Calculated properties

Ca2Pd2Au3 (C2/m, #12) / r²SCAN (remark: metallic, and in good metals electrons carry most of the heat) / B/G ratio: 3.29 / P-wave velocity VP: 3.51 km s⁻¹ / transverse acoustic velocity: 1.63 km s⁻¹ / mean sound velocity vm: 1.84 km s⁻¹ / Debye temperature (ΘD): 201 K / glass limit of κ_lat: 0.51 W/m·K